IrPtCa₂O₆ in C2/m, #12 | r2SCAN | largest spin moment within a sphere 0.44 μB